crystal	symmetry	case	method	result
Fe2CoPt2Ni3	P4mm	Cu on the Co site, 1-in-4 replacement	PBEsol	N(E) within ~0.4 eV of EF 0.931 states/eV per atom; degree of spin polarisation around EF -54.17 %; total spin magnetic moment of the cell 38.99 Bohr magnetons; maximum local spin moment 2.980 Bohr magnetons
TiV3Rh4	I4/mmm	-	PBEsol	formation enthalpy -0.4 eV/atom
BaCu2P4	Fddd	-	WC	N(E) within ~0.4 eV of EF 0.176 states/eV per atom
PdGa4Al	I4/mcm	-	PBEsol+DMFT	largest screened d-shell local moment in the paramagnetic phase 0.005 Bohr magnetons; largest instantaneous d-shell magnetic moment 0.779 Bohr magnetons